{"formula": "Sb2Po2Te", "sg": "P-3m1, No. 164", "xc": "r2SCAN+rVV10", "volume [Å^3/atom]": 34.5}